LaPtSi₂ (Cmcm, #63) was studied in HSE06 hybrid DFT, where its heat of formation equals -1.16 eV per atom.
MgPbSnSe₃ (P3m1, #156) was studied in revTPSS (remark: doubtful: it includes the strain energy of another functional's geometry), where its heat of formation equals -0.77 eV per atom.
RbPt2Se3 (R-3m) was studied in LAK (remark: doubtful: it includes the strain energy of another functional's geometry), where its heat of formation equals -0.80 eV per atom.
Within HSE06 hybrid DFT, ordered Sn₀.₃₇₅Ge₀.₆₂₅S₀.₃₇₅Te₀.₆₂₅ (Pm, #6) (remark: doubtful: it includes the strain energy of another functional's geometry) is found to have a heat of formation of -0.15 eV per atom.
ordered Cs₃PSe₂.₅S₀.₅ (Cm, #8) was studied in r2SCAN meta-GGA, where its heat of formation equals -1.07 eV per atom.
Y3ScC2Se2 (P3m1) was studied in HSE06 hybrid DFT, where its heat of formation equals -1.36 eV per atom.
InB₂P₂As (P3m1, #156) was studied in r2SCAN+SOC (remark: doubtful: it includes the strain energy of another functional's geometry), where its heat of formation equals 0.05 eV per atom.
Within r2SCAN meta-GGA, In₂GaP₂Sb (Imm2, #44) is found to have a heat of formation of -0.33 eV per atom.
TaW₃B₄ (Cm, #8) was studied in RPA@r2SCAN, where its heat of formation equals -0.48 eV per atom.
V₂CuNi₅ (Cmmm, #65) was studied in GGA-PBEsol (remark: doubtful: it relaxed to a cell whose proportions differ from the given one's by over 8%), where its heat of formation equals -0.20 eV per atom.
Within PET-OMat-S (machine-learned potential), SnSiCo₆Ge₄ (P6/mmm, #191) is found to have a heat of formation of -0.21 eV per atom.
Within r2SCAN meta-GGA, SrNi₂P₂ (I4/mmm, #139) is found to have a heat of formation of -0.87 eV per atom.
Ti₂VSi₂Ge (Cmmm, #65) was studied in HSE06 hybrid DFT (remark: doubtful: it includes the strain energy of another functional's geometry), where its heat of formation equals -0.47 eV per atom.
FeAsTe (P21/c) was studied in r2SCAN meta-GGA, where its heat of formation equals -0.14 eV per atom.
Ti₂MoPd (Fm-3m, #225) was studied in HSE06 hybrid DFT (remark: doubtful: it includes the strain energy of another functional's geometry), where its heat of formation equals -0.43 eV per atom.
Within GGA-PBEsol, ordered Zr₀.₇₅Ti₀.₂₅NH (I4mm, #107) is found to have a heat of formation of -0.98 eV per atom.
PtNiF2 (R-3m) was studied in mBEEF (remark: doubtful: it includes the strain energy of another functional's geometry), where its heat of formation equals -1.19 eV per atom.
Within SevenNet-l3i5+D3(BJ) (machine-learned potential), ordered GaTe₀.₂₅Se₀.₇₅ (P6₃mc, #186) is found to have a heat of formation of -0.48 eV per atom.
Within r2SCAN+D3(BJ)-ATM, Pd2PTe3 (P-3m1) is found to have a heat of formation of -0.21 eV per atom.
Within r2SCAN+SOC, AgAu₃Cu₂Ga₄ (Amm2, #38) (remark: doubtful: it includes the strain energy of another functional's geometry) is found to have a heat of formation of -0.05 eV per atom.
Hf₃Zn₂ (P4/mmm, #123) was studied in r2SCAN meta-GGA, where its heat of formation equals -0.18 eV per atom.
Within r2SCAN+rVV10, a two-dimensional structure of Sb₆STe₈ (Cm, #8) (1L nanosheet) (remark: doubtful: it includes the strain energy of another functional's geometry) is found to have a heat of formation of -0.08 eV per atom.
Within r2SCAN meta-GGA, ordered Hf₀.₂₅Zr₀.₇₅O₂ (Pm, #6) is found to have a heat of formation of -3.74 eV per atom.
Within r2SCAN meta-GGA, ordered BaZn₀.₅Hg₁.₅AlGe (C2, #5) is found to have a heat of formation of -0.38 eV per atom.
Ca₂CuGe₂ (C2/m, #12) was studied in GGA-PBEsol, where its heat of formation equals -0.59 eV per atom.
Ta₂BSe₂ (R-3m, #166) was studied in r2SCAN+D3(BJ), where its heat of formation equals -0.91 eV per atom.
Within r2SCAN+SOC, Ir₂Zn₂B (P4/mbm, #127) (remark: doubtful: it includes the strain energy of another functional's geometry) is found to have a heat of formation of -0.28 eV per atom.
Within r2SCAN+SOC, BiInSe₃ (Pnma, #62) (remark: doubtful: it includes the strain energy of another functional's geometry) is found to have a heat of formation of -0.50 eV per atom.
LaIrIn₂ (Cmcm, #63) was studied in GGA-PBEsol, where its heat of formation equals -0.58 eV per atom.
Within TM, a two-dimensional structure of LiScI₄ (C2/m, #12) (1L nanosheet) (remark: doubtful: it includes the strain energy of another functional's geometry) is found to have a heat of formation of -1.46 eV per atom.
Within GGA-PBEsol, Sc₂HfNiCu₂Al₃ (Amm2, #38) is found to have a heat of formation of -0.53 eV per atom.
Pd4Au3Sn2 (C2/m) was studied in optPBE-vdW (remark: doubtful: it includes the strain energy of another functional's geometry), where its heat of formation equals -0.28 eV per atom.